First-principles data

a parallel bilayer of H-MoTe2 in AbA BcB stacking (sites lettered from the bottom, anions in capitals, doped by two symmetric gates, carriers at 300 K, atoms held fixed, steps are vacuum above minus below, each extrapolated to the plane midway between the outermost atoms) was studied in r2SCAN+rVV10 (remark: this method missed its lab check), where its potential step at a hole density of 3×10¹³ cm⁻² equals -12.1 mV, its potential step at a hole density of 1×10¹³ cm⁻² equals -26.6 mV, its potential step at a hole density of 0.3×10¹³ cm⁻² equals -41.0 mV, its potential step at zero carrier density equals -51.8 mV, its potential step at an electron density of 0.3×10¹³ cm⁻² equals -42.1 mV and its potential step at an electron density of 1×10¹³ cm⁻² equals -30.6 mV.